Computed values

amorphous SiO2 with 4.1 Si-CH3 per nm², reacted AlEt3 (split into C4H10Al (on O) and C2H5 (on Si)), coverage 0.69 per nm² / r2SCAN on r2SCAN+rVV10 geometries (remark: one small patch, and a learned potential made the glass; other products may be lower) / vacuum-level shift upon adsorption (vs. the adsorbate-free surface) -0.21 eV
OH-terminated m-HfO$_2$($\bar{1}$11) (terminal OH: 2.3 nm⁻², bridging OH: 2.3 nm⁻²), intact adsorbed MoF6, adsorbate coverage of 0.76 per nm² / r2SCAN on r2SCAN+rVV10 geometries (remark: partly dissociated, with a bond stretched by over 18%) / vacuum-level shift upon adsorption (vs. the adsorbate-free surface) 0.53 eV
hydroxylated (0001) surface of α-Al$_2$O$_3$ with a bridging OH density of 15.3 nm⁻², intact adsorbed SiH2Cl2, adsorbate coverage of 0.73 per nm² / r2SCAN on r2SCAN+rVV10 geometries (remark: a bond of the surface opens) / vacuum-level shift upon adsorption (vs. the adsorbate-free surface) 1.24 eV
Si(100)-(2×1), with one OH and one H on each dimer, and every OH on the same side of the row, adsorbed atomic S, coverage 0.85 per nm² / r2SCAN on r2SCAN+rVV10 geometries (remark: a bond of the surface opens) / vacuum-level shift upon adsorption (vs. the adsorbate-free surface) 0.13 eV